formula  symmetry  functional  density of states N(E) averaged over approximately EF ± 0.4 eV [states/eV per atom]
monoclinic Rh2YLaGe4  C2/m, monoclinic  r2SCAN+SOC  0.393